DFT results

CuGeSbO₅ in C2/c, monoclinic / r2SCAN / occupation n_3d per Cu atom 9.7 / centroid of the occupied Cu 3d PDOS (E_VBM = 0) -0.93 eV / occupation n_4s per Ge atom 0.6 / centroid of the occupied Ge 4s PDOS (E_VBM = 0) -10.38 eV / occupation n_4p per Ge atom 1.0 / centroid of the occupied Ge 4p PDOS (E_VBM = 0) -7.21 eV
LiCoGa5 in P4/mmm / r2SCAN / occupation n_3d per Co atom 8.0 / mean energy of the filled cobalt 3d states measured from the Fermi level -1.74 eV / occupation n_4s per Ga atom 1.1 / mean energy of the filled gallium 4s states measured from the Fermi level -6.54 eV / occupation n_4p per Ga atom 2.1 / mean energy of the filled gallium 4p states measured from the Fermi level -3.99 eV
U₂ThK₃O₉ in P3m1, trigonal / r2SCAN+U / occupation n_6d per U atom 1.7 / centroid of the occupied U 6d PDOS (E_VBM = 0) -3.92 eV / occupation n_5f per U atom 2.5 / centroid of the occupied U 5f PDOS (E_VBM = 0) -2.25 eV / occupation n_2p per O atom 4.7 / centroid of the occupied O 2p PDOS (E_VBM = 0) -2.82 eV
CaUMo4O16 in P2/c / r2SCAN / occupation n_6d per U atom 1.6 / centroid of the occupied U 6d PDOS (E_VBM = 0) -3.43 eV / occupation n_5f per U atom 2.5 / centroid of the occupied U 5f PDOS (E_VBM = 0) -2.00 eV / occupation n_4d per Mo atom 3.3 / centroid of the occupied Mo 4d PDOS (E_VBM = 0) -3.99 eV
CoMn₂Cr in P4/mmm, tetragonal / r2SCAN / occupation n_3d per Cr atom 5.1 / mean energy of the filled chromium 3d states measured from the Fermi level -2.50 eV / occupation n_3d per Mn atom 5.7 / mean energy of the filled manganese 3d states measured from the Fermi level -2.50 eV / occupation n_3d per Co atom 7.9 / mean energy of the filled cobalt 3d states measured from the Fermi level -1.85 eV
C11H8N2OPbS in P-1 / r2SCAN+rVV10 / occupation n_6p per Pb atom 1.1 / centroid of the occupied Pb 6p PDOS (E_VBM = 0) -3.75 eV / occupation n_2p per C atom 2.7 / centroid of the occupied C 2p PDOS (E_VBM = 0) -5.25 eV / occupation n_2p per O atom 4.7 / centroid of the occupied O 2p PDOS (E_VBM = 0) -4.20 eV
Cu₄La₃As₄O₂ in I4/mmm, tetragonal / r2SCAN / occupation n_4s per As atom 1.6 / mean energy of the filled arsenic 4s states measured from the Fermi level -11.17 eV / occupation n_4p per As atom 3.9 / mean energy of the filled arsenic 4p states measured from the Fermi level -3.33 eV / occupation n_2p per O atom 4.7 / mean energy of the filled oxygen 2p states measured from the Fermi level -3.57 eV
Ir₂YO₆ in P3̄1m, trigonal / r2SCAN / occupation n_4d per Y atom 1.0 / centroid of the occupied Y 4d PDOS (E_VBM = 0) -4.52 eV / occupation n_5d per Ir atom 6.5 / centroid of the occupied Ir 5d PDOS (E_VBM = 0) -3.76 eV / occupation n_2p per O atom 4.9 / centroid of the occupied O 2p PDOS (E_VBM = 0) -4.37 eV